Task: estimate the r2SCAN result for a Ga atom (neighbours O at 1.81, 1.82 and 1.84 Å; H at 1.59 Å; nearest metal Ga at 3.04 Å; 1.59 Å from the defect) at an O vacancy holding two H (charge 0; as two H on metals; the missing O was bonded to 3 Ga; nearest metals Ga at 1.7 Å, Ga at 1.9 Å, Ga at 2.0 Å, Ga at 3.2 Å and Zn at 3.2 Å) in amorphous Ga-Zn-O with Ga:Zn = 5:1 (remark: such values missed their lab check; a learned potential made the glass; includes a lasting rearrangement of the glass).
Answer: ⁷¹Ga C_Q 13.0 MHz and quadrupole asymmetry parameter η 0.79

Task: estimate the HSE06 on r²SCAN geometries result for a Ga atom (bonded to 4 O; 2.68 Å from the defect) at interstitial H (charge +1; as a hydroxyl; nearest metals Zn at 2.4 Å, Zn at 2.4 Å, In at 2.5 Å, In at 2.6 Å and Ga at 2.7 Å) in a-InGaZnO (In:Ga:Zn = 2:1:2) (remark: such values missed their lab check; a learned potential made the glass).
Answer: ⁷¹Ga C_Q 22.6 MHz